Calculated properties

We ran r²SCAN on cubic W [Pm-3n, no. 223] (A15 structure, (001)[110] shear, all other stress components relaxed) and found that its shear-induced dilatation at 1.4% shear strain is 0.0 %, its shear-induced dilatation at 3.5% shear strain is 0.0 %, its shear-induced dilatation at 7% shear strain is 0.1 %, its shear-induced dilatation at 10.5% shear strain is 0.3 %, its shear-induced dilatation at 14% shear strain is 0.5 % and its shear-induced dilatation at 17.5% shear strain is 0.8 %.